First-principles data

HSE06 on r2SCAN geometries gives the 90° Shockley partial in BAs (F-43m) (Burgers vector 1/6⟨112⟩, line along ⟨110⟩, glide plane (111), core structure: glide set, with the single-period reconstruction, dipole array with cores 16 Å apart) (remark: not checked against measurements; the cell has little or no gap, so it may not be converged) an average line energy of the As- and B-terminated dislocation cores, sum of core, elastic strain and fault terms of 1.003 eV/Å.
HSE06 on r2SCAN geometries predicts that the interstitial-type Frank partial dislocation in carbon (C) (No. 227) (Burgers vector 1/3⟨111⟩, line along ⟨110⟩, fault plane (111), core structure: 5/7 ring, with every atom fourfold, dipole array with cores 13 Å apart) (remark: not checked against measurements) has an E_core + E_el + E_SF per unit length of dislocation of 3.919 eV/Å.
dielectric-dependent r2SCAN hybrid on r2SCAN geometries gives the 60° perfect dislocation in silicon carbide (SiC) (No. 216) (Burgers vector 1/2⟨110⟩, line along ⟨110⟩, glide plane (111), core structure: Si core: glide set, with a 5/7 ring and its core atoms paired along the line; C core: glide set, with a 5/7 ring and a single period, dipole array with cores 15 Å apart) (remark: not checked against measurements) a mean line energy of the C and Si cores, including core and elastic contributions of 2.514 eV/Å.
dielectric-dependent r2SCAN hybrid on r2SCAN geometries gives the perfect screw dislocation in AlSb (F-43m) (Burgers vector 1/2⟨110⟩, line along ⟨110⟩, core structure: glide set, reconstructed with a double period, dipole array with cores 21 Å apart) (remark: not checked against measurements) a dislocation line energy (core + elastic) of 0.688 eV/Å.